| compound | symmetry | functional | lowest optical phonon at the zone centre (negative if imaginary) [cm⁻¹] |
|---|---|---|---|
| CuSbSe | Pnma | DFT (PBEsol) | 27.57 |
| SrPd4Si2 | P4_2/mnm | PET-OMAD-S (machine-learned potential) | 83.32 |